Within rev-vdW-DF2, MoO(OH)Cl2 adsorbed on Si-terminated hexagonal MoSi2(10-11) (remark: some starts fell apart, so it may be short-lived) is found to have a r_max(Mo–O), adsorbate-internal bonds of 2.19 Å and an O–H bond distance in the adsorbate of 0.98 Å.